DFT results

Within DFT-PBEsol, YCo₂P₂ in I4/mmm is found to have an elastic constant C13 of 106.3 GPa, an elastic constant C33 of 273.1 GPa, an elastic constant C44 of 126.1 GPa, a largest spin moment on one atom of 0.594 μB, a Poisson's ratio (Hill average) of 0.223 and a longitudinal speed of sound in a polycrystal of 6.876 km/s.
Within DFT-PBEsol, Cs₂TlCl₅ in I4mm is found to have an elastic constant C13 of 8.42 GPa, an elastic constant C33 of 14.25 GPa, an elastic constant C44 of 1.65 GPa and a longitudinal speed of sound in a polycrystal of 1.897 km/s.
Within DFT-PBEsol, Ru₄NiAu in P4/mmm is found to have an elastic constant C13 of 207.0 GPa, an elastic constant C33 of 351.5 GPa, an elastic constant C44 of 139.1 GPa, a largest spin moment on one atom of 0.293 μB, a Poisson's ratio (Hill average) of 0.294 and a longitudinal speed of sound in a polycrystal of 5.696 km/s.
Within DFT-PBEsol, Cr₇Ir in I4/mmm (remark: doubtful) is found to have an elastic constant C13 of 165.2 GPa, an elastic constant C33 of 383.7 GPa, an elastic constant C44 of 119.9 GPa, a largest spin moment on one atom of 0.596 μB, a Poisson's ratio (Hill average) of 0.287 and a longitudinal speed of sound in a polycrystal of 6.476 km/s.